Simulation summary

crystal  space group  system  functional  remark  result
orthorhombic intermetallic La₃Mg₂Ag₃Cd  Amm2  -  r2SCAN  -  average volume per atom 26.0 Å^3/atom
orthorhombic BaCuScTe₃ (barium copper scandium telluride)  Cmcm  -  r2SCAN with independent particles and HSE06's gap  -  theoretical maximum solar cell efficiency for a film 50 nm thick 8.0 %
monoclinic BiCd₂As₃Cl₄  Pm  -  r2SCAN+D4  -  m_e* 0.16 m_0
trigonal InSnPS  P3m1  -  r2SCAN+rVV10  -  electron effective mass for density of states calculations 0.19 m_0; effective electron mass m_n* in the direction of lowest mass 0.14 m_0; heaviest principal electron mass 0.24 m_0; energy separation to the next conduction band at the CBM 1.60 eV; hole DOS mass 1.54 m_0; hole effective mass in the lightest direction 0.15 m_0
hexagonal CsLiWO₄ (cesium lithium tungsten oxide)  P6₃  -  r2SCAN  without LO-TO splitting  maximum zone-center phonon frequency (no LO-TO splitting) 970 1/cm
LiCoAs  P4/nmm  -  a learned potential, harmonic, on a structure that the potential relaxed and DFT didn't  -  MLIP-predicted lowest ω_opt(Γ) (< 0 if imaginary) 138 1/cm; maximum phonon frequency at Γ from a machine-learned interatomic potential (no NAC) 363 1/cm; phonon ω_min over cell-doubling q (ML potential, < 0 if imaginary) 42 1/cm; largest imaginary phonon frequency from a machine-learning potential (given as negative, 0 if none) 0 1/cm; upper limit of the phonon spectrum predicted by an ML potential 376 1/cm; average phonon frequency from a machine-learning interatomic potential 234 1/cm
zinc-blende GaP  -  -  the Wannier-Mott model (on r2SCAN's masses and permittivity)  -  Wannier exciton Bohr radius a_X 60.3 Å; Wannier-Mott exciton binding energy 0.013 eV
orthorhombic Ba₂HfO₄ (barium hafnium oxide)  Pnma  -  r2SCAN  -  low-frequency dielectric constant 9.9
Sn2SeBr2  C2/m  -  r2SCAN+rVV10  -  ΔH_f -0.65 eV/atom
tetragonal BaBe₂N₂ (barium beryllium nitride)  I4/mcm  -  r2SCAN  -  maximum eigenvalue of the hole effective-mass tensor 37.65 m_0; separation ΔE between the top valence band and the next lower band at the hole band edge 0.50 eV; smallest direct gap between the first and second conduction bands near the band edge 0.98 eV; closest approach in energy of the top valence band to the next lower band around the VBM 0.04 eV; energy separation between the CBM and the opposite-spin conduction band edge 0.00 eV; energy separation between the VBM and the opposite-spin valence band edge 0.00 eV
rhombohedral NaBiTe₂ (sodium bismuth telluride)  R-3m  -  PBEsol, at 300 K with vibrations  -  atomic volume at 300 K with phonon contributions (PBEsol) 32.63 Å^3/atom
orthorhombic LaScS₃ (lanthanum scandium sulfide)  Pnma  -  r2SCAN+rVV10  -  average volume per atom 22.6 Å^3/atom
hexagonal Na₃H(CN₂)  P6₃/mmc  -  HSE06  -  average volume per atom 13.9 Å^3/atom
tetragonal Sr₂MgO₂F₂  I4/mmm  -  r2SCAN  -  r2SCAN electronic dielectric constant 2.78
LaBi2O4Cl  P4/mmm  -  r2SCAN+rVV10  -  highest nuclear quadrupole resonance frequency of ²⁰⁹Bi 35.22 MHz
tetragonal LiTcO₂F₄  P-42₁m  -  r2SCAN+rVV10  -  average volume per atom 11.6 Å^3/atom
monoclinic RbSc₅Te₈ (rubidium scandium telluride)  C2/m  -  r2SCAN+rVV10  -  m_e* 0.77 m_0
Rb4BaBi2  R3m  -  r2SCAN  -  r2SCAN electronic dielectric constant 6.55
orthorhombic Ag₂ZnTeI₂  Imm2  -  r2SCAN+rVV10  -  net magnetic moment μ 0.00 μ_B/atom
hexagonal YZnPS  P6₃mc  temperature: 300  Boltzmann equation in PET-MAD, on a structure that the potential relaxed and DFT didn't  -  wave-like tunneling fraction of κ_L at 300 K from the Boltzmann transport equation with a machine learning potential 1 %; τ_4ph⁻¹/τ_tot⁻¹ for heat-carrying phonons at T = 300 K (machine-learned potential, Boltzmann equation) 6 %; phonon mean free path at 50% cumulative lattice thermal conductivity at 300 K (BTE, machine-learning potential) 73.0 nm
Ta2MoS6  P3m1  -  rev-vdW-DF2  -  ΔH_f -1.05 eV/atom
monoclinic Nb₂SnSb₃ (niobium tin antimonide)  Cm  -  r2SCAN+rVV10  -  ΔH_f -0.27 eV/atom
tetragonal Au₂Ga₂Sb (gold gallium antimonide)  I4/mmm  -  r2SCAN  -  avg. imaginary dielectric constant from band-to-band transitions (800–2500 nm) 54.0; mean absorption cross section per unit volume of a small sphere in water at wavelengths from 700 to 1350 nm 2.6 μm² per μm³; mean absorption cross section per unit volume of a small sphere in water at wavelengths from 400 to 700 nm 10.0 μm² per μm³
GdNiO3  R-3c  -  r2SCAN  -  ΔH_f -2.44 eV/atom